DFT results

A (110)-oriented surface of AuV$_{2}$S$_{4}$ (space group Imm2, #44) (6.1 Å thick) was studied in PET-OMAD-S (machine-learned potential), where its surface energy equals 1.13 J/m2.
Within MS0, a (100)-oriented surface of SnAg$_{3}$ (space group I4/mmm, #139) (4.2 Å thick) (remark: doubtful: it includes the strain energy of another functional's geometry) is found to have a surface energy of 0.81 J/m2.
A (11$\bar{2}$0)-oriented surface of Tl$_{3}$OAt (space group P6$_{3}$/mmc, #194) (10.8 Å thick) was studied in HSE06, where its surface energy equals 0.10 J/m2.
Within HSE06, a (100)-oriented surface of PtY$_{5}$Se$_{4}$ (space group I4/mmm, #139) (8.0 Å thick) (remark: doubtful: it includes the strain energy of another functional's geometry) is found to have a surface energy of 1.04 J/m2.
The (100) surface of YScGa (space group P4/nmm) (10.6 Å film) was studied in r2SCAN+D3(BJ)+SOC (remark: doubtful: it includes the strain energy of another functional's geometry), where its surface energy equals 1.47 J/m2.
Within LDA, a (110)-oriented surface of ordered HgSe$_{0.5}$Te$_{0.5}$ (space group I$\bar{4}$2d, #122) (6.7 Å thick) (remark: doubtful: it includes the strain energy of another functional's geometry) is found to have a surface energy of 0.29 J/m2.
Within GGA-PBEsol, a (100)-oriented surface of PdPtZr$_{6}$ (space group I4/mmm, #139) (4.7 Å thick) is found to have a surface energy of 1.68 J/m2.
Within r2SCAN+rVV10, a (110)-oriented surface of CoSnGe (space group F$\bar{4}$3m, #216) (14.5 Å thick) is found to have a surface energy of 1.26 J/m2.
A (110)-oriented surface of Ir$_{3}$HfSc$_{2}$ (space group P4/mmm, #123) (8.8 Å thick) was studied in PET-OMAD-S (machine-learned potential), where its surface energy equals 1.91 J/m2.
A (10$\bar{1}$0)-oriented surface of Cu$_{7}$Ni$_{2}$ (space group P$\bar{3}$1m, #162) (11.2 Å thick) was studied in PET-OMat-S (machine-learned potential), where its surface energy equals 1.93 J/m2.
A (001)-oriented surface of Ga$_{4}$CoCa (space group Pmma, #51) (6.8 Å thick) was studied in SG4 (remark: doubtful: it includes the strain energy of another functional's geometry), where its surface energy equals 1.09 J/m2.
A (10$\bar{1}$0)-oriented surface of In$_{2}$Rh$_{3}$Mg (space group P$\bar{3}$m1, #164) (11.6 Å thick) was studied in r2SCAN+D3(BJ)-ATM, where its surface energy equals 2.14 J/m2.
A (010)-oriented surface of AuCa$_{2}$Ge$_{2}$ (space group C2/m, #12) (4.4 Å thick) was studied in HSE06 (remark: doubtful: it includes the strain energy of another functional's geometry), where its surface energy equals 0.98 J/m2.
The (101) surface of Nb3B2 (space group P4/mbm) (8.7 Å film) was studied in PET-OMat-S (machine-learned potential), where its surface energy equals 3.14 J/m2.
The (101) surface of Y2ScAu2 (space group P4/mbm) (11.8 Å film) was studied in r²SCAN, where its surface energy equals 1.24 J/m2.
A (0001)-oriented surface of CrBa$_{3}$N$_{3}$ (space group P6$_{3}$/m, #176) (5.4 Å thick) was studied in SevenNet-0 (machine-learned potential), where its surface energy equals 0.21 J/m2.